| Crystal | Space group | Case | Method | Result |
|---|---|---|---|---|
| HfGeO4 | Cmmm | +2% biaxial strain in the (001) plane | DFT (r2SCAN) | lattice parameter along the a axis 6.616 angstrom; length of lattice vector b 6.756 angstrom; length of lattice vector c 3.009 angstrom; calculated density 7.782 g/cm³; mean nearest-neighbour (NN) spacing 1.953 angstrom; distance from oxygen to the closest atom in its first coordination shell 1.925 angstrom |
| SrCa₅As₃At₃ | Cm, no. 8 | under 6 GPa | DFT (r2SCAN) | lattice parameter along the a axis 7.418 angstrom; length of lattice vector b 12.85 angstrom; length of lattice vector c 7.658 angstrom; calculated density 5.495 g/cm³; mean nearest-neighbour (NN) spacing 2.938 angstrom; avg. NN distance at the As site (6 neighbors) 2.854 angstrom |